{"formula": "In-Ga-Zn oxide (amorphous, 2:1:2 metal atomic ratio)", "case": "O atom (bonded to 1 In, 1 Ga and 2 Zn; 2.72 Å from the defect) at an O vacancy holding one H (charge -1; as H on metal; the missing O was bonded to 1 In, 1 Ga and 1 Zn; nearest metals Ga at 1.5 Å, Zn at 1.9 Å, In at 2.0 Å, Zn at 3.4 Å and Zn at 3.7 Å)", "xc": "HSE06 on r²SCAN geometries", "remark": "such values missed their lab check; a learned potential made the glass; it may ionize in a larger cell; metals trap two of the electrons, and in HSE06 such forms are almost never as stable as charge +1", "¹⁷O quadrupole coupling constant (C_Q) [MHz]": -2.70}
{"formula": "In-Ga-Zn oxide (amorphous, 1:2:1 metal atomic ratio)", "case": "O atom (bonded to 2 Ga and 1 Zn at 1.82 to 2.00 Å), quenched structure 6, no defects", "xc": "HSE06 on r²SCAN geometries", "remark": "such values missed their lab check; a learned potential made the glass", "¹⁷O quadrupole coupling constant (C_Q) [MHz]": 5.14}
{"formula": "In-Ga-Zn oxide (amorphous, 1:4:1 metal atomic ratio)", "case": "O atom (bonded to 3 Ga and 1 Zn; 2.89 Å from the defect) at an O vacancy (charge +2; the missing O was bonded to 1 In, 2 Ga and 1 Zn; nearest metals In at 2.4 Å, Ga at 2.5 Å, Zn at 2.7 Å, Ga at 2.8 Å and Zn at 3.2 Å)", "xc": "r2SCAN", "remark": "such values missed their lab check; a learned potential made the glass; includes a lasting rearrangement of the glass", "¹⁷O quadrupole coupling constant (C_Q) [MHz]": -3.20, "asymmetry parameter η of the electric field gradient tensor": 0.15}
{"formula": "amorphous Ga-Zn oxide (Ga:Zn = 1:2)", "case": "O atom (bonded to 2 Ga and 1 Zn; 3.23 Å from the defect) at interstitial H (charge +1; as a hydroxyl; nearest metals Ga at 2.3 Å, Zn at 2.4 Å, Ga at 2.4 Å, Ga at 2.6 Å and Zn at 2.7 Å)", "xc": "r2SCAN", "remark": "such values missed their lab check; a learned potential made the glass", "¹⁷O quadrupole coupling constant (C_Q) [MHz]": 5.68, "asymmetry parameter η of the electric field gradient tensor": 0.52}
{"formula": "amorphous-phase Ga2O3", "case": "O atom (bonded to 2 Ga; 2.78 Å from the defect) at interstitial H (charge -1; as H on metal; nearest metals Ga at 1.6 Å, Ga at 2.0 Å, Ga at 3.1 Å, Ga at 3.6 Å and Ga at 3.6 Å)", "xc": "HSE06 on r²SCAN geometries", "remark": "such values missed their lab check; a learned potential made the glass; usually not the lowest form at this charge; the sign means little, as η is near 1", "¹⁷O quadrupole coupling constant (C_Q) [MHz]": -4.90}
{"formula": "amorphous In-Ga-O with In:Ga = 1:2", "case": "O atom (bonded to 2 In and 1 Ga; 2.78 Å from the defect) at an O vacancy holding one H (charge -1; as H on metal; the missing O was bonded to 2 In and 1 Ga; nearest metals Ga at 1.6 Å, In at 2.4 Å, In at 2.5 Å, Ga at 3.2 Å and Ga at 3.4 Å)", "xc": "r2SCAN", "remark": "such values missed their lab check; a learned potential made the glass; metals trap two of the electrons, and in HSE06 such forms are almost never as stable as charge +1; includes a lasting rearrangement of the glass", "¹⁷O quadrupole coupling constant (C_Q) [MHz]": 5.43, "asymmetry parameter η of the electric field gradient tensor": 0.36}
{"formula": "In-Ga-Zn oxide (amorphous, 1:1:2 metal atomic ratio)", "case": "O atom (bonded to 1 Ga and 3 Zn at 1.88 to 2.08 Å), quenched structure 8, no defects", "xc": "r2SCAN", "remark": "such values missed their lab check; a learned potential made the glass", "¹⁷O quadrupole coupling constant (C_Q) [MHz]": -4.23, "asymmetry parameter η of the electric field gradient tensor": 0.41}
{"formula": "amorphous In-Zn-O with In:Zn = 5:1", "case": "O atom (bonded to 3 In; to 4 In without the defect; 3.26 Å from the defect) at an O vacancy with one H 3.7 Å away (charge -1; as H on metal; the missing O was bonded to 3 In; the metals nearest to the vacant site are In at 1.9 Å, In at 2.0 Å, In at 2.4 Å, In at 2.7 Å and Zn at 4.0 Å)", "xc": "LAK on r²SCAN geometries", "remark": "such values missed their lab check; a learned potential made the glass; the structure isn't a minimum in HSE06; it may ionize in a larger cell; metals trap two of the electrons, and in HSE06 such forms are almost never as stable as charge +1; the sign means little, as η is near 1", "¹⁷O quadrupole coupling constant (C_Q) [MHz]": -4.31}
{"formula": "amorphous Ga-Zn-O with Ga:Zn = 5:1", "case": "O atom (bonded to 3 Ga at 1.87 to 1.95 Å) (the lower in coupling of 2 such), quenched structure 4, no defects", "xc": "HSE06 on r²SCAN geometries", "remark": "such values missed their lab check; a learned potential made the glass", "¹⁷O quadrupole coupling constant (C_Q) [MHz]": 3.04}
{"formula": "amorphous In-Zn-O with In:Zn = 1:5", "case": "O atom (bonded to 4 Zn at 1.95 to 2.06 Å), quenched structure 5, no defects", "xc": "r2SCAN", "remark": "such values missed their lab check; a learned potential made the glass", "¹⁷O quadrupole coupling constant (C_Q) [MHz]": -2.92, "asymmetry parameter η of the electric field gradient tensor": 0.74}
{"formula": "amorphous Ga-Zn-O with Ga:Zn = 2:1", "case": "O atom (bonded to 2 Ga and 1 Zn at 1.83 to 2.02 Å), quenched structure 6, no defects", "xc": "r2SCAN", "remark": "such values missed their lab check; a learned potential made the glass", "¹⁷O quadrupole coupling constant (C_Q) [MHz]": 6.19, "asymmetry parameter η of the electric field gradient tensor": 0.41}
{"formula": "amorphous In-Ga-Zn oxide (In:Ga:Zn = 3:2:1)", "case": "O atom (bonded to 2 In, 1 Ga and 1 Zn; 3.76 Å from the defect) at interstitial H (charge -1; as a hydroxyl; nearest metals Ga at 2.4 Å, In at 2.7 Å, Ga at 2.8 Å, Ga at 3.0 Å and Ga at 3.0 Å)", "xc": "HSE06 on r²SCAN geometries", "remark": "such values missed their lab check; a learned potential made the glass; metals trap two of the electrons, and in HSE06 such forms are almost never as stable as charge +1", "¹⁷O quadrupole coupling constant (C_Q) [MHz]": 2.84}
{"formula": "amorphous In-Ga-O with In:Ga = 1:5", "case": "O atom (bonded to 3 Ga; 2.89 Å from the defect) at an O vacancy (charge 0; the missing O was bonded to 1 In and 2 Ga; nearest metals Ga at 1.4 Å, In at 2.0 Å, Ga at 2.7 Å, Ga at 2.9 Å and Ga at 3.3 Å)", "xc": "HSE06 on r²SCAN geometries", "remark": "such values missed their lab check; a learned potential made the glass", "¹⁷O quadrupole coupling constant (C_Q) [MHz]": 5.71}
{"formula": "In-Ga-Zn oxide (amorphous, 1:3:6 metal atomic ratio)", "case": "O atom (bonded to 4 Zn; 3.48 Å from the defect) at interstitial H (charge -1; as H on metal; nearest metals Zn at 1.6 Å, Zn at 1.8 Å, Ga at 2.5 Å, Zn at 3.1 Å and Zn at 3.3 Å)", "xc": "HSE06 on r²SCAN geometries", "remark": "such values missed their lab check; a learned potential made the glass; usually not the lowest form at this charge", "¹⁷O quadrupole coupling constant (C_Q) [MHz]": 1.06}
{"formula": "amorphous In-Ga-Zn oxide (In:Ga:Zn = 5:1:3)", "case": "O atom (bonded to 2 In and 2 Zn at 1.90 to 2.15 Å), defect-free, quenched sample 6", "xc": "HSE06 on r²SCAN geometries", "remark": "such values missed their lab check; a learned potential made the glass", "¹⁷O quadrupole coupling constant (C_Q) [MHz]": -2.01}
{"formula": "amorphous In-Ga-O with In:Ga = 1:1", "case": "O atom (bonded to 2 In and 1 Ga; 3.66 Å from the defect) at an O vacancy (charge +2; the missing O was bonded to 1 In and 2 Ga; nearest metals Ga at 2.2 Å, Ga at 2.3 Å, In at 2.5 Å, Ga at 2.8 Å and Ga at 3.6 Å)", "xc": "r2SCAN", "remark": "such values missed their lab check; a learned potential made the glass", "¹⁷O quadrupole coupling constant (C_Q) [MHz]": 4.79, "asymmetry parameter η of the electric field gradient tensor": 0.60}